DFT results

compound  case  method  remark  enthalpy at 298 K relative to the separated reactants [kJ/mol]
precursor complex in the gas-phase ligand metathesis of TiH$_2$I$_2$ with BH$_3$ giving TiH$_3$I and BH$_2$I  singlet spin state  PW6B95-D3(BJ)//ωB97X-D3(BJ)  not checked against measurements  -241.7
complex between the products Mo(CH$_2$CHCH$_2$)$_3$I and CH$_3$CHCH$_2$ of the gas-phase Mo(CH$_2$CHCH$_2$)$_4$ + HI protolysis  singlet spin state  ωB97M-V//ωB97X-D3(BJ)  not checked against measurements  -93.7
InF$_2$···GeH$_3$F product complex formed by gas-phase abstraction from InF$_3$ by GeH$_3$  in the doublet electronic state  ωB97M-V//ωB97X-D3(BJ)  not checked against measurements  -167.3
reactant complex of the gas-phase abstraction Ir(cod)Cp + OH → Ir(cyclo[CH2CH2CHCHCH2CHCHCH])Cp + H2O  doublet; cod: 1,5-cyclooctadiene  PBE0-D3(BJ)//ωB97X-D3(BJ)  not checked against measurements  -50.5